DFT results

When SiFCH3 adsorbed on W(110) is calculated with rev-vdW-DF2, the closest Si(ads)–W(surf) contact is 2.54 Å, the closest F(ads)–W(surf) contact is 2.29 Å, the carbon–hydrogen bond length in the adsorbate is 1.10 Å, the carbon–silicon bond length in the adsorbate is 1.88 Å and the silicon–fluorine bond length in the adsorbate is 1.78 Å.